Formula, Symmetry, Theory, Remark, Result
monoclinic In2CuAg, No. 6, r2SCAN, doubtful, mean Fermi velocity ⟨vF⟩ 10.25 10⁵ m/s
rhombohedral ordered Ge0.3Si0.7, No. 160, HSE06, -, computed minimum direct energy gap 1.847 eV